DFT-PBEsol gives CoCuAg8 (Cmmm) (remark: not the ground state) a heat of formation of 0.15 eV atom⁻¹.